Simulation summary

compound; symmetry; theory; remark; mixing energy relative to BeZn₄Te₅ and BeHg₄Te₅ in the R3m structure [meV/atom]
BeZnHg₃Te₅; Pm; WC; doubtful: it includes the strain energy of another functional's geometry; 7.251